DFT results

Formula & System & Theory & Result \\
\hline
gas-phase adduct of WOF4 with CH3CH2OH preceding protonolysis to WO(CH3CH2O)F3 and HF & S = 0 & ωB97X-D3(BJ) & W–F separation for the bond that undergoes scission in the reaction 1.87 Å; Mayer bond order of the W–F bond broken in the reaction 0.98; H–O separation for the bond that undergoes scission in the reaction 0.97 Å; Mayer bond order of the H–O bond broken in the reaction 0.95; distance between the W and O atoms that become bonded in the reaction 2.34 Å; Mayer bond order of the new W–O bond made by the reaction 0.26 \\
gas-phase reaction WO(NH2)F3 + NH3 → WO(NH2)2F2 + HF & - & ωB97X-D3(BJ) & r(W–F) of the reacting bond in the first reactant 1.86 Å; Mayer bond order of the first reactant's reacting tungsten–fluorine bond 0.99; Hirshfeld atomic charge on tungsten in reactant 1 0.94 e; length of the hydrogen–nitrogen bond that reacts in the second reactant 1.01 Å; H-N Mayer BO (reacting bond, reactant 2) 1.00 \\
gas-phase ligand-exchange reaction W(CH3)2F4 + Al(CH3)3 → W(CH3)3F3 + Al(CH3)2F & - & ωB97X-D3(BJ) & r(W–F) of the reacting bond in the first reactant 1.88 Å; Mayer bond order of the first reactant's reacting tungsten–fluorine bond 1.00; Hirshfeld atomic charge on tungsten in reactant 1 0.84 e; length of the aluminum–carbon bond that reacts in the second reactant 1.96 Å; Al-C Mayer BO (reacting bond, reactant 2) 1.05; Hirshfeld charge of the aluminum atom in the second reactant 0.59 e \\
first-order saddle point on the gas-phase ligand-exchange pathway from WOF4 + GeH4 to WH(O)F3 + GeH3F & singlet PES & ωB97X-D3(BJ) & r(W–F) for the bond being broken 2.10 Å; MBO of the breaking W–F bond 0.42; r(Ge–H) for the bond being broken 1.83 Å; MBO of the breaking Ge–H bond 0.38; incipient W–H bond distance 1.82 Å; Mayer bond order of the developing tungsten–hydrogen bond 0.54 \\